{"formula": "EtOH adsorbed on bare α-Al2O3(0001)", "case": "undissociated, 0.73 molecules/nm²", "xc": "r²SCAN+rVV10", "E_def(surface) [eV]": 0.29, "adsorbate deformation energy [eV]": 0.05, "interaction energy between the deformed adsorbate and the deformed surface [eV]": -2.10, "Ec^nl contribution to E_ads [eV]": -0.24}